Calculated properties

Formula  Space group  Method  Bulk modulus [GPa]
ScTlSSe  P-6m2  PBEsol  53
Li$_3$YAs$_2$  P$\bar{3}$m1, trigonal  PET-MAD-S 1.6 (machine-learned potential)  56
ordered In$_{0.2}$Ga$_{0.8}$P$_{0.8}$Sb$_{0.2}$  R3m, rhombohedral  PET-MAD-S 1.6 (machine-learned potential)  68
TiMoP  Pmmn  PBEsol  206
CaMgZnAl  F-43m  PBEsol  46
In$_3$TeIS  P3m1, trigonal  PBEsol  34
BiSb3P4Se4  P1  rVV10  21
FrTl$_2$NbSe$_3$S  Cm, monoclinic  PET-MAD-S 1.6 (machine-learned potential)  19